First-principles data

compound; symmetry; case; functional; remark; result
ZrO2; Pca21; interstitial Au; DD-RSH-CAM; this charge state isn't settled; "shortest Au–O bond length, q = -4 2.43 Å; shortest Au–O bond length, q = -5 2.47 Å"
ferroelectric lithium tantalate; No. 161; Au in an interstitial position; r2SCAN; the guest may have taken a host atom's site; "shortest Au–O bond length, q = +5 2.01 Å; shortest Au–O bond length, q = +4 2.04 Å; shortest Au–O bond length, q = +2 2.05 Å; shortest Au–O bond length, q = +1 2.17 Å"